Calculated properties

Compound	Space group	Theory	Remark	Heat of formation [eV atom⁻¹]
Ti₄NiCu	P4/mmm	r²SCAN	-	-0.21
PbCd₄Se₅	I4̄	PBEsol	-	-0.49
ordered Ga₀.₅Al₀.₅P	P2₁/m	PET-OMAD-S (machine-learned potential)	-	-0.30
Zn2SeS	Cm	r²SCAN	-	-0.91
SrPdRuGe₂	I4̄m2	GAM	-	-0.33
Sn₆SiS₈	F4̄3m	r2SCAN+rVV10	-	-0.51
TiAuAg₂	I4/mmm	PET-OMat-S (machine-learned potential)	-	-0.07
AgAlSSe	I212121	optB88-vdW	-	-0.79
CaSc₂ZrO₆	R3	LDA	doubtful: it includes the strain energy of another functional's geometry	-3.77
LuAg₂In	I4/mmm	r²SCAN	-	-0.36
In2S2BrI	Pmm2	r2SCAN+D3(BJ)	-	-0.93
PbTi₂SnO₆	Amm2	r²SCAN	-	-2.52
Ca₂Rh₂Hg	Immm	PET-OMAD-S (machine-learned potential)	-	-0.39
La₃FeRu₂Co₆	C2/m	PBEsol	doubtful: it relaxed to a cell whose proportions differ from the given one's by over 8%	0.01
BaAuO₂	C2/m	r²SCAN	-	-1.63
LaPdGa₃	I4mm	MACE-MPA-0 (machine-learned potential)	-	-0.77